Relaxed structures from a DFT study of interstitial H near the interface of amorphous Al2O3 on bixbyite In2O3(001)

They can include metastable forms and reference structures, such as a clean host or a free molecule. Learned potentials proposed many of the starting structures, and made any amorphous part.

A periodic cell (Al44HIn48O138, net moment 1 μB), relaxed in r2SCAN:
231
Lattice="10.1571 0 0 0 10.1571 0 0 0 26.5713" pbc="T T T"
O 6.494 4.059 0.094
O 1.989 4.505 0.278
O 3.904 9.498 0.336
In 2.706 7.797 0.952
In 7.896 2.722 1.105
In 0.111 4.974 1.1
In 7.63 7.78 1.143
In 0.236 9.858 1.057
In 5.317 0.596 1.239
In 2.728 2.787 1.253
In 5.388 5.458 1.279
O 9.341 1.27 2.074
O 1.233 6.46 2.128
O 6.335 9.121 2.122
O 4.228 4.05 2.218
O 4.037 6.817 2.331
O 1.748 9.197 2.394
O 3.695 1.353 2.539
O 8.756 4.155 2.47
O 6.831 6.367 2.522
O 9.104 8.685 2.455
O 6.532 1.769 2.608
O 1.39 3.661 2.679
In 7.855 0.149 3.315
In 2.688 5.27 3.315
In 0.511 7.787 3.643
In 10 2.693 3.679
In 5.547 7.789 3.67
In 4.953 2.701 3.761
In 2.693 0.175 3.988
In 7.825 5.25 4.061
O 1.381 1.727 4.821
O 6.477 3.705 4.822
O 9.139 6.834 4.79
O 4.031 8.752 4.753
O 6.821 9.219 4.843
O 8.771 1.292 4.86
O 3.691 4.166 4.898
O 1.761 6.382 4.874
O 6.35 6.466 5.23
O 1.279 9.132 5.198
O 4.131 1.362 5.268
O 9.243 4.055 5.251
In 0.189 0.519 6.214
In 2.717 2.732 6.214
In 7.811 2.723 6.224
In 5.253 4.927 6.233
In 0.193 5.609 6.214
In 2.703 7.805 6.21
In 7.791 7.807 6.197
In 5.262 9.996 6.199
O 6.367 1.392 7.18
O 1.303 4.075 7.206
O 4.133 6.467 7.194
O 9.222 9.143 7.17
O 8.769 6.388 7.541
O 3.68 9.235 7.543
O 1.756 1.308 7.576
O 9.151 1.752 7.632
O 6.829 4.152 7.556
O 1.379 6.842 7.649
O 6.451 8.779 7.614
O 4.054 3.687 7.67
In 7.79 0.195 8.381
In 2.721 5.267 8.425
In 0.539 2.727 8.747
In 4.904 7.821 8.73
In 9.989 7.815 8.742
In 5.604 2.732 8.764
In 2.732 0.208 9.095
In 7.805 5.279 9.073
O 9.158 3.701 9.841
O 6.451 6.858 9.828
O 6.836 1.302 9.943
O 1.372 8.8 9.876
O 8.755 9.255 9.931
O 4.061 1.774 9.956
O 1.767 4.153 9.999
O 3.677 6.4 9.969
O 6.396 4.094 10.311
O 9.227 6.476 10.325
O 4.147 9.181 10.322
O 1.301 1.404 10.36
In 7.833 2.747 11.246
In 7.759 7.832 11.243
In 5.252 0.558 11.312
In 0.195 4.92 11.267
In 5.276 5.637 11.265
In 2.718 7.852 11.267
In 0.165 10.031 11.267
In 2.717 2.72 11.357
O 4.188 4.063 12.248
O 1.286 6.462 12.303
O 6.325 9.17 12.309
O 9.262 1.427 12.377
O 6.493 1.821 12.629
O 8.817 4.157 12.587
O 6.797 6.441 12.586
O 9.13 8.805 12.62
O 4.055 6.945 12.691
O 1.703 9.213 12.664
O 1.442 3.696 12.821
O 3.652 1.341 12.875
In 7.788 0.186 13.378
In 2.797 5.337 13.382
In 4.988 2.73 13.84
In 0.443 7.758 13.758
In 10.038 2.755 13.911
In 5.518 7.873 13.913
In 7.924 5.404 14.026
In 2.558 0.098 14.252
O 8.931 7.043 14.788
O 6.616 3.816 14.86
O 4.129 4.591 14.904
O 4.146 9.11 15.026
O 1.064 1.387 15.097
O 7.033 9.172 15.059
H 7.301 3.227 15.207
O 2.024 6.27 15.199
O 8.71 0.957 15.254
O 5.76 1.327 15.274
O 9.245 4.154 15.271
O 6.282 6.426 15.309
O 1.12 8.862 15.492
Al 7.902 7.912 15.939
Al 10.138 0.093 16.097
Al 4.669 0.21 16.15
Al 5.777 4.885 16.096
Al 7.178 0.668 16.15
O 1.562 3.851 16.313
Al 2.99 4.942 16.254
O 3.302 1.218 16.404
Al 10.139 4.747 16.641
Al 1.547 7.326 16.625
Al 1.827 2.075 16.761
O 9.057 9.01 16.91
O 0.012 6.461 17.142
O 4.527 4.138 17.2
O 7.26 4.847 17.286
O 5.95 10.014 17.344
O 0.6 0.989 17.55
O 7.098 7.571 17.465
O 7.376 1.869 17.554
O 2.754 6.154 17.558
O 1.34 8.379 18.129
Al 7.849 3.424 18.221
O 9.619 3.846 18.156
Al 9.716 8.073 18.37
O 2.31 2.811 18.459
Al 7.453 6.182 18.45
Al 4.056 3.171 18.593
Al 5.874 8.273 18.59
O 4.183 8.519 18.564
Al 6.497 0.835 18.805
Al 0.687 0.601 19.295
O 4.919 1.75 19.33
Al 0.859 3.524 19.272
Al 2.818 5.812 19.261
Al 2.661 8.688 19.277
O 6.055 6.584 19.424
O 8.809 6.852 19.461
O 6.878 3.885 19.642
O 6.722 9.409 19.645
O 9.623 9.466 19.624
O 2.367 0.205 19.828
O 3.991 4.523 19.764
O 1.399 5.015 19.989
O 7.684 1.406 20.115
O 0.215 2.123 20.138
O 2.47 7.227 20.311
Al 5.936 5.378 20.712
Al 8.167 9.805 20.71
Al 3.925 0.968 20.787
Al 6.529 2.575 20.94
Al 8.572 6.77 21.277
Al 9.246 2.216 21.563
O 3.15 2.465 21.566
Al 3.824 4.241 21.587
O 4.495 6.108 21.585
O 5.547 1.219 21.721
O 7.373 5.618 21.737
Al 1.64 6.193 21.651
O 5.532 3.881 21.781
O 7.848 8.338 21.814
O 3.776 9.468 21.781
O 9.171 0.492 22.034
O 10.058 6.167 22.041
O 7.784 2.93 22.13
Al 4.017 7.672 22.224
O 0.13 3.368 22.463
O 2.371 4.688 22.47
Al 1.802 2.834 22.763
O 1.505 0.959 22.929
O 2.388 7.373 22.853
Al 6.999 4.216 23.124
Al 2.958 10.14 23.2
Al 0.025 0.072 23.413
Al 9.996 4.935 23.406
Al 6.939 8.305 23.391
Al 5.747 1.19 23.47
O 5.215 7.795 23.571
O 0.122 8.571 23.958
O 6.93 10.043 23.982
O 4.128 0.924 24.115
O 6.187 2.734 24.16
O 8.476 4.667 24.19
O 6.168 5.403 24.16
O 1.658 3.205 24.539
O 7.966 7.379 24.452
O 0.898 5.872 24.551
Al 1.769 7.715 24.554
O 2.509 9.361 24.662
O 9.523 1.081 24.774
Al 4.861 6.375 24.873
O 4.105 4.581 25.167
Al 2.34 4.903 25.195
Al 7.512 5.793 25.286
Al 7.955 0.384 25.374
Al 9.462 7.788 25.404
O 3.154 6.808 25.457
Al 0.501 2.289 25.557
Al 5.276 3.296 25.556
Al 3.256 0.495 25.742
O 6.036 6.737 26.286
O 0.9 8.079 26.319
O 8.635 9.174 26.3
O 4.244 2.038 26.419
O 1.627 1.206 26.5
O 6.97 1.205 26.509
O 9.621 3.257 26.546
O 8.818 6.354 26.55

A periodic cell (Al44HIn48O138, charge -1), relaxed in r2SCAN:
231
Lattice="10.1571 0 0 0 10.1571 0 0 0 26.5713" pbc="T T T"
O 6.563 4.032 0.091
O 1.949 4.508 0.181
O 3.874 9.414 0.308
In 2.647 7.724 0.928
In 0.097 4.932 1.042
In 7.877 2.673 1.134
In 7.6 7.715 1.144
In 0.205 9.8 1.071
In 5.265 0.529 1.25
In 2.711 2.795 1.188
In 5.32 5.398 1.202
O 9.305 1.216 2.078
O 1.191 6.415 2.108
O 6.305 9.068 2.115
O 4.207 3.997 2.203
O 3.994 6.759 2.287
O 9.07 8.63 2.447
O 1.72 9.13 2.387
O 3.646 1.317 2.513
O 8.753 4.123 2.463
O 6.771 6.296 2.493
O 6.495 1.712 2.604
O 1.369 3.62 2.63
In 7.82 0.098 3.321
In 2.656 5.223 3.298
In 0.479 7.732 3.64
In 4.913 2.653 3.749
In 9.984 2.661 3.669
In 5.505 7.725 3.651
In 2.659 0.133 3.97
In 7.786 5.202 4.041
O 3.996 8.703 4.732
O 1.351 1.686 4.809
O 6.442 3.652 4.813
O 9.1 6.787 4.779
O 6.782 9.168 4.837
O 8.742 1.249 4.854
O 3.655 4.12 4.883
O 1.728 6.333 4.859
O 9.208 4.008 5.241
O 6.315 6.417 5.214
O 1.244 9.09 5.187
O 4.099 1.314 5.257
In 0.152 0.474 6.209
In 2.687 2.687 6.208
In 7.775 2.674 6.22
In 5.218 4.88 6.223
In 0.157 5.562 6.206
In 2.671 7.76 6.197
In 7.755 7.761 6.192
In 5.231 9.951 6.196
O 6.331 1.344 7.201
O 1.271 4.031 7.195
O 4.101 6.422 7.183
O 9.184 9.102 7.174
O 8.735 6.342 7.534
O 3.647 9.189 7.531
O 1.718 1.264 7.568
O 9.11 1.711 7.638
O 6.794 4.107 7.554
O 1.347 6.799 7.635
O 6.421 8.732 7.616
O 4.021 3.643 7.665
In 7.754 0.15 8.402
In 2.688 5.228 8.423
In 0.505 2.688 8.737
In 4.871 7.769 8.723
In 9.961 7.769 8.734
In 5.57 2.698 8.773
In 2.691 0.159 9.081
In 7.77 5.235 9.067
O 6.418 6.811 9.838
O 4.017 1.728 9.949
O 9.135 3.664 9.855
O 1.347 8.751 9.871
O 8.73 9.208 9.948
O 6.802 1.268 9.989
O 1.718 4.121 9.99
O 3.649 6.359 9.97
O 6.383 4.046 10.328
O 9.195 6.424 10.315
O 4.117 9.132 10.313
O 1.244 1.363 10.365
In 7.846 2.698 11.237
In 7.733 7.771 11.239
In 5.192 0.508 11.298
In 2.667 2.689 11.334
In 0.148 4.885 11.283
In 5.258 5.599 11.278
In 2.693 7.813 11.271
In 0.151 9.964 11.273
O 4.093 4.074 12.21
O 1.246 6.427 12.318
O 6.372 9.233 12.301
O 9.134 1.316 12.429
O 6.265 2.056 12.595
O 6.801 6.398 12.628
O 9.197 8.623 12.619
O 8.77 4.093 12.662
O 4.038 6.918 12.702
O 1.696 9.172 12.676
O 1.378 3.654 12.802
O 3.612 1.337 12.889
H 6.419 1.539 13.409
In 2.719 5.326 13.372
In 7.946 10.046 13.506
In 10.012 2.743 13.942
In 4.724 2.857 13.935
In 0.487 7.674 13.858
In 5.514 7.771 13.94
In 7.882 5.32 14.148
In 2.541 0.079 14.259
O 3.888 4.487 14.869
O 8.961 6.961 14.932
O 6.992 8.937 14.945
O 5.879 1.262 15.05
O 4.157 9.107 15.026
O 1.095 1.443 15.143
O 6.682 3.606 15.088
O 8.711 1.113 15.242
O 6.17 6.216 15.305
O 2.043 6.359 15.254
O 9.323 4.134 15.413
O 1.119 8.944 15.487
Al 7.29 2.051 15.763
Al 4.808 0.247 16.021
Al 8.008 8.024 15.987
Al 0.001 0.186 16.148
O 3.442 1.356 16.274
Al 6.004 4.776 16.255
Al 3.061 5.038 16.331
O 1.634 3.947 16.461
Al 1.686 7.395 16.694
Al 1.927 2.148 16.766
Al 0.056 4.806 16.771
O 9.129 9.058 16.947
O 4.626 4.136 17.172
O 0.168 6.531 17.291
O 7.459 4.904 17.394
O 7.041 7.642 17.399
O 7.306 2.118 17.531
O 5.647 10.018 17.494
O 0.639 1.11 17.572
O 3.023 6.301 17.606
O 1.417 8.584 18.045
Al 8.001 3.511 18.424
O 9.773 3.972 18.383
Al 7.436 6.314 18.434
Al 9.824 8.122 18.378
O 2.413 2.824 18.526
Al 5.851 8.465 18.466
Al 4.136 3.238 18.597
Al 6.518 0.893 18.698
O 4.177 8.25 18.954
O 5.903 6.499 19.244
Al 0.72 0.705 19.306
Al 3.802 6.434 19.317
Al 2.569 8.76 19.345
O 4.991 1.835 19.38
Al 1.074 3.586 19.473
O 8.754 6.967 19.455
O 6.798 9.453 19.572
O 9.707 9.521 19.646
O 6.884 3.938 19.702
O 4.181 4.591 19.717
O 2.416 0.29 19.797
O 7.693 1.479 20.009
O 2.198 7.245 20.143
O 0.259 2.175 20.214
O 1.792 4.718 20.611
Al 5.881 5.293 20.625
Al 8.19 9.875 20.67
Al 3.932 1.008 20.781
Al 6.481 2.579 20.912
O 4.373 6.357 21.213
Al 8.498 6.83 21.266
O 3.086 2.429 21.529
Al 3.607 4.214 21.485
Al 1.565 6.287 21.486
Al 9.299 2.291 21.647
O 5.553 1.211 21.727
O 7.25 5.718 21.684
O 5.422 3.927 21.781
O 7.83 8.411 21.796
O 3.724 9.486 21.764
O 9.12 0.555 22.038
O 9.996 6.166 21.959
O 7.771 2.994 22.075
Al 3.991 7.73 22.238
O 0.198 3.398 22.575
O 2.345 7.319 22.762
O 1.453 0.935 22.919
Al 1.879 2.809 22.911
O 2.752 4.499 23.028
Al 6.897 4.218 23.094
Al 2.904 10.145 23.183
Al 10.131 0.051 23.403
Al 9.93 4.978 23.38
Al 6.912 8.304 23.367
Al 5.707 1.176 23.481
O 5.198 7.768 23.53
O 0.086 8.541 23.916
O 6.881 10.025 23.99
O 4.077 0.911 24.099
O 6.148 2.727 24.146
O 8.4 4.677 24.128
O 6.094 5.401 24.131
O 7.938 7.357 24.409
O 0.863 5.838 24.493
Al 1.73 7.644 24.499
O 2.492 9.297 24.611
O 1.695 3.006 24.673
O 9.474 1.026 24.779
Al 4.835 6.348 24.911
Al 2.405 4.79 25.031
Al 7.466 5.773 25.263
O 3.129 6.761 25.336
Al 7.908 0.342 25.39
Al 9.43 7.756 25.383
O 4.197 4.582 25.503
Al 0.46 2.187 25.609
Al 5.321 3.219 25.626
Al 3.212 0.425 25.74
O 6.038 6.734 26.269
O 0.876 8.026 26.272
O 8.597 9.129 26.296
O 4.228 1.956 26.416
O 1.581 1.088 26.537
O 6.91 1.189 26.494
O 9.577 3.191 26.543
O 8.791 6.321 26.509

A periodic cell (Al44HIn48O138, charge +1), relaxed in HSE06:
231
Lattice="10.1571 0 0 0 10.1571 0 0 0 26.5713" pbc="T T T"
O 9.584 3.229 -0.003
O 6.45 3.999 0.172
O 1.949 4.504 0.261
O 3.869 9.491 0.361
In 2.677 7.787 0.953
In 7.868 2.694 1.121
In 0.084 4.956 1.083
In 7.608 7.763 1.145
In 0.208 9.846 1.076
In 5.288 0.58 1.248
In 2.708 2.797 1.24
In 5.351 5.439 1.266
O 9.306 1.248 2.104
O 1.188 6.438 2.141
O 6.31 9.101 2.129
O 4.187 4.053 2.241
O 4.001 6.8 2.327
O 1.707 9.176 2.415
O 8.734 4.14 2.483
O 6.788 6.353 2.525
O 9.068 8.673 2.473
O 3.657 1.35 2.551
O 6.49 1.738 2.631
O 1.366 3.637 2.682
In 7.817 0.132 3.322
In 2.643 5.252 3.309
In 0.47 7.766 3.641
In 9.968 2.684 3.677
In 5.51 7.775 3.658
In 4.904 2.688 3.76
In 2.651 0.166 3.985
In 7.781 5.234 4.053
O 1.334 1.71 4.835
O 6.426 3.695 4.827
O 9.094 6.817 4.803
O 3.995 8.738 4.751
O 6.777 9.202 4.85
O 8.732 1.283 4.869
O 3.642 4.147 4.911
O 1.715 6.364 4.874
O 6.306 6.45 5.232
O 1.238 9.121 5.202
O 4.082 1.348 5.277
O 9.19 4.043 5.256
In 0.138 0.506 6.211
In 2.668 2.716 6.217
In 7.761 2.709 6.215
In 5.202 4.914 6.227
In 0.142 5.596 6.206
In 2.654 7.788 6.194
In 7.737 7.791 6.196
In 5.213 9.979 6.189
O 6.322 1.376 7.175
O 1.245 4.059 7.206
O 4.073 6.449 7.187
O 9.164 9.135 7.168
O 3.62 9.217 7.531
O 1.691 1.298 7.583
O 9.094 1.746 7.641
O 6.778 4.132 7.558
O 8.716 6.374 7.552
O 1.317 6.827 7.633
O 6.391 8.772 7.611
O 4.004 3.681 7.672
In 7.732 0.187 8.374
In 2.654 5.254 8.408
In 4.832 7.812 8.714
In 9.93 7.792 8.732
In 0.472 2.716 8.753
In 5.552 2.716 8.753
In 2.654 0.174 9.084
In 7.747 5.259 9.076
O 6.376 6.834 9.793
O 6.768 1.298 9.936
O 3.995 1.743 9.916
O 9.096 3.677 9.905
O 3.591 6.403 9.944
O 1.299 8.765 9.878
O 8.702 9.235 9.908
O 1.682 4.145 9.976
O 1.227 1.373 10.349
O 6.349 4.081 10.303
O 9.159 6.448 10.331
O 4.057 9.162 10.302
In 5.181 5.619 11.213
In 7.678 7.842 11.199
In 5.167 0.547 11.291
In 2.653 2.697 11.311
In 7.745 2.723 11.268
In 0.124 4.9 11.292
In 2.653 7.833 11.282
In 0.098 9.995 11.27
O 4.099 4.049 12.147
O 6.257 9.169 12.213
O 9.139 1.367 12.349
O 1.212 6.425 12.361
O 6.716 6.44 12.511
O 6.396 1.833 12.642
O 9.058 8.768 12.608
O 1.646 9.197 12.648
O 1.332 3.652 12.746
O 8.745 4.12 12.714
O 3.992 6.885 12.669
O 3.585 1.299 12.822
In 7.655 0.119 13.407
In 2.73 5.273 13.386
In 4.865 2.701 13.821
In 10.007 2.652 13.846
In 0.36 7.764 13.766
In 5.469 7.778 13.898
In 7.757 5.435 13.975
In 2.545 0.051 14.27
O 3.846 4.217 14.793
O 8.907 6.925 14.852
O 6.983 8.923 14.855
O 4.152 9.05 14.986
O 1.041 1.399 15.07
O 8.664 1.086 15.192
O 5.748 1.267 15.211
O 6.931 3.556 15.185
O 6.104 6.082 15.189
O 2.203 6.264 15.26
O 1.096 8.882 15.416
O 9.439 4.068 15.464
H 8.488 3.901 15.611
Al 7.227 1.9 15.826
Al 7.999 8.043 15.941
Al 4.75 0.129 16.102
Al 10.142 0.147 16.096
O 3.31 1.133 16.25
Al 6.105 4.72 16.278
Al 3.114 4.918 16.282
O 1.647 3.862 16.416
Al 1.918 2.078 16.745
Al 1.713 7.285 16.668
Al 0.163 4.77 16.859
O 9.143 9.024 16.911
O 4.684 4.081 17.111
O 0.15 6.498 17.198
O 7.055 7.553 17.336
O 7.539 4.851 17.416
O 0.632 1.063 17.53
O 7.332 2.027 17.578
O 2.877 6.098 17.645
O 5.597 9.887 17.569
O 1.487 8.495 18.01
O 9.81 3.913 18.378
Al 7.612 6.308 18.42
Al 9.889 8.128 18.365
O 2.474 2.767 18.47
Al 8.032 3.427 18.468
Al 4.199 3.199 18.566
Al 5.87 8.279 18.575
Al 6.514 0.799 18.738
O 4.158 7.989 18.968
Al 0.771 0.684 19.276
O 5.017 1.796 19.372
Al 1.146 3.546 19.423
Al 3.386 6.216 19.408
O 6.223 6.582 19.399
O 8.923 6.948 19.445
Al 2.616 8.703 19.354
O 6.841 9.391 19.587
O 9.753 9.522 19.6
O 6.94 3.897 19.729
O 4.312 4.563 19.654
O 2.47 0.254 19.757
O 7.725 1.442 20.045
O 0.319 2.157 20.186
O 1.923 4.864 20.276
O 2.12 7.31 20.291
Al 5.957 5.312 20.609
Al 8.254 9.824 20.664
Al 3.94 1.013 20.783
Al 6.503 2.567 20.937
O 4.302 6.269 21.209
Al 8.588 6.78 21.264
Al 3.7 4.244 21.42
O 3.104 2.482 21.5
Al 9.283 2.255 21.588
O 5.542 1.23 21.738
O 7.33 5.671 21.73
Al 1.69 6.166 21.654
O 5.461 3.947 21.792
O 7.91 8.367 21.794
O 3.748 9.502 21.776
O 9.192 0.524 22.02
O 10.077 6.116 21.997
O 7.776 2.942 22.118
Al 4.008 7.724 22.203
O 0.169 3.397 22.491
O 2.519 4.676 22.703
Al 1.844 2.863 22.826
O 1.508 0.981 22.95
O 2.419 7.359 22.863
Al 6.957 4.237 23.1
Al 2.949 0.002 23.21
Al 6.957 8.309 23.344
Al 0.025 0.083 23.415
Al 9.983 4.96 23.404
Al 5.74 1.198 23.488
O 5.242 7.742 23.484
O 0.132 8.58 23.962
O 6.914 10.035 23.98
O 4.119 0.931 24.128
O 6.172 2.741 24.174
O 8.453 4.693 24.166
O 6.145 5.399 24.176
O 7.969 7.406 24.439
Al 1.775 7.71 24.547
O 1.652 3.163 24.599
O 0.88 5.883 24.556
O 2.511 9.36 24.662
O 9.502 1.067 24.782
Al 4.846 6.355 24.902
Al 2.338 4.875 25.155
Al 7.513 5.834 25.248
O 4.119 4.594 25.304
Al 7.937 0.362 25.38
Al 9.469 7.795 25.406
O 3.153 6.819 25.457
Al 0.474 2.266 25.585
Al 5.272 3.274 25.588
Al 3.231 0.485 25.759
O 6.04 6.727 26.295
O 0.895 8.089 26.333
O 8.628 9.165 26.319
O 4.218 2.014 26.439
O 1.592 1.183 26.536
O 6.951 1.171 26.527
O 8.803 6.36 26.543

A periodic cell (Al44HIn48O138, net moment 1 μB), relaxed in HSE06:
231
Lattice="10.1571 0 0 0 10.1571 0 0 0 26.5713" pbc="T T T"
O 6.442 3.995 0.176
O 1.945 4.495 0.257
O 3.87 9.492 0.362
In 2.678 7.784 0.954
In 7.868 2.692 1.123
In 0.085 4.954 1.086
In 7.611 7.763 1.148
In 0.21 9.844 1.078
In 2.709 2.795 1.244
In 5.289 0.579 1.251
In 5.354 5.441 1.272
O 9.31 1.246 2.103
O 1.193 6.435 2.141
O 6.312 9.099 2.132
O 4.188 4.052 2.242
O 4.005 6.8 2.33
O 1.712 9.175 2.415
O 8.737 4.138 2.483
O 6.795 6.351 2.527
O 9.073 8.671 2.475
O 3.66 1.348 2.553
O 6.494 1.735 2.631
O 1.367 3.638 2.683
In 7.822 0.131 3.329
In 2.648 5.251 3.319
In 0.479 7.764 3.65
In 9.974 2.681 3.686
In 5.519 7.772 3.67
In 4.91 2.687 3.767
In 2.66 0.162 3.995
In 7.79 5.232 4.062
O 1.345 1.707 4.836
O 6.437 3.689 4.824
O 9.104 6.815 4.803
O 4.003 8.734 4.756
O 8.742 1.281 4.867
O 3.654 4.144 4.912
O 1.725 6.366 4.877
O 6.786 9.197 4.854
O 6.317 6.446 5.233
O 1.25 9.118 5.205
O 4.093 1.342 5.278
O 9.2 4.042 5.257
In 0.15 0.503 6.222
In 2.681 2.712 6.229
In 7.771 2.705 6.228
In 5.215 4.909 6.24
In 0.152 5.595 6.221
In 2.668 7.785 6.213
In 7.751 7.788 6.21
In 5.224 9.975 6.207
O 6.336 1.37 7.178
O 1.264 4.058 7.2
O 4.091 6.447 7.194
O 9.177 9.13 7.172
O 3.637 9.213 7.539
O 1.709 1.292 7.583
O 9.112 1.736 7.634
O 6.792 4.133 7.551
O 8.728 6.372 7.55
O 1.33 6.825 7.64
O 6.404 8.764 7.619
O 4.02 3.675 7.672
In 7.749 0.18 8.399
In 2.675 5.252 8.43
In 4.855 7.806 8.744
In 0.489 2.715 8.759
In 5.565 2.712 8.773
In 9.947 7.795 8.756
In 2.672 0.173 9.102
In 7.764 5.255 9.086
O 6.406 6.836 9.828
O 6.787 1.3 9.935
O 4.01 1.734 9.925
O 9.105 3.674 9.867
O 1.323 8.77 9.886
O 8.722 9.227 9.922
O 1.696 4.137 9.97
O 3.623 6.404 9.95
O 1.243 1.372 10.346
O 6.359 4.08 10.286
O 9.187 6.446 10.319
O 4.08 9.162 10.31
In 5.19 0.539 11.32
In 2.663 2.684 11.337
In 7.772 2.73 11.284
In 0.135 4.892 11.296
In 5.23 5.628 11.258
In 2.677 7.834 11.3
In 7.723 7.815 11.258
In 0.115 10.012 11.299
O 4.085 4.062 12.126
O 6.288 9.147 12.219
O 1.231 6.44 12.345
O 9.168 1.381 12.377
O 6.419 1.801 12.63
O 8.761 4.132 12.632
O 6.806 6.403 12.595
O 9.093 8.783 12.622
O 1.346 3.656 12.738
O 4.028 6.883 12.675
O 1.678 9.205 12.655
O 3.626 1.32 12.841
H 6.196 4.37 12.891
In 7.671 0.132 13.429
In 2.728 5.275 13.378
In 0.386 7.761 13.783
In 4.932 2.739 13.857
In 9.995 2.731 13.911
In 5.518 7.746 13.928
In 7.879 5.31 14.156
In 2.57 0.066 14.278
O 3.814 4.236 14.797
O 8.918 6.989 14.855
O 6.986 8.952 14.875
O 4.169 9.048 14.982
O 1.061 1.406 15.072
O 6.744 3.556 15.139
O 8.68 1.113 15.205
O 5.803 1.239 15.207
O 6.12 6.134 15.247
O 2.154 6.274 15.249
O 9.362 4.174 15.318
O 1.108 8.896 15.429
Al 7.256 1.98 15.808
Al 8.004 8.069 15.946
Al 4.782 0.13 16.088
Al 10.146 0.167 16.087
O 3.342 1.15 16.249
Al 6.043 4.738 16.269
Al 3.062 4.921 16.277
O 1.608 3.859 16.419
Al 1.922 2.08 16.719
Al 0.064 4.766 16.716
Al 1.676 7.287 16.664
O 9.146 9.053 16.918
O 4.633 4.094 17.117
O 0.114 6.497 17.19
O 7.471 4.879 17.408
O 7.069 7.602 17.36
O 0.645 1.065 17.525
O 7.316 2.047 17.575
O 2.856 6.112 17.637
O 5.577 9.895 17.588
O 1.471 8.489 18.02
O 9.771 3.93 18.311
Al 8.006 3.472 18.417
Al 7.602 6.325 18.408
Al 9.873 8.134 18.356
O 2.46 2.765 18.465
Al 4.177 3.2 18.559
Al 5.861 8.294 18.58
Al 6.514 0.81 18.728
O 4.15 7.987 18.978
Al 0.768 0.7 19.266
Al 1.105 3.581 19.346
Al 2.607 8.706 19.349
O 5.016 1.812 19.384
Al 3.362 6.213 19.393
O 6.221 6.593 19.407
O 8.913 6.955 19.451
O 6.828 9.404 19.599
O 9.749 9.534 19.603
O 6.943 3.9 19.729
O 4.298 4.563 19.655
O 2.465 0.257 19.764
O 7.723 1.438 20.061
O 0.306 2.187 20.158
O 1.892 4.874 20.244
O 2.121 7.32 20.304
Al 5.952 5.31 20.597
Al 8.249 9.829 20.659
Al 3.935 1.017 20.777
Al 6.493 2.566 20.925
O 4.292 6.259 21.215
Al 8.575 6.782 21.255
Al 3.695 4.245 21.414
O 3.103 2.481 21.509
Al 9.26 2.26 21.55
Al 1.676 6.162 21.639
O 5.533 1.23 21.741
O 7.318 5.675 21.735
O 5.454 3.948 21.79
O 7.906 8.37 21.799
O 3.745 9.501 21.782
O 9.191 0.532 22.016
O 10.064 6.118 21.997
O 7.761 2.942 22.118
Al 3.994 7.719 22.194
O 0.148 3.389 22.486
O 2.494 4.675 22.682
Al 1.826 2.862 22.806
O 2.41 7.351 22.867
O 1.506 0.98 22.953
Al 6.949 4.242 23.089
Al 2.949 0.004 23.21
Al 6.949 8.309 23.34
Al 0.019 0.089 23.407
Al 9.976 4.955 23.395
Al 5.737 1.201 23.485
O 5.232 7.738 23.483
O 0.127 8.586 23.965
O 6.908 10.034 23.982
O 4.12 0.928 24.135
O 6.168 2.74 24.178
O 8.448 4.696 24.164
O 6.139 5.396 24.181
O 7.961 7.41 24.442
Al 1.771 7.71 24.544
O 1.643 3.164 24.587
O 0.872 5.881 24.557
O 2.51 9.359 24.663
O 9.498 1.065 24.785
Al 4.839 6.357 24.898
Al 2.326 4.869 25.15
Al 7.51 5.836 25.244
O 4.107 4.593 25.29
Al 7.934 0.36 25.379
Al 9.465 7.797 25.404
O 3.148 6.822 25.464
Al 0.471 2.266 25.58
Al 5.265 3.279 25.585
Al 3.231 0.485 25.758
O 6.034 6.726 26.296
O 0.891 8.089 26.335
O 8.625 9.164 26.321
O 4.216 2.016 26.441
O 1.593 1.185 26.534
O 6.952 1.168 26.53
O 8.8 6.36 26.543
O 9.582 3.228 26.567
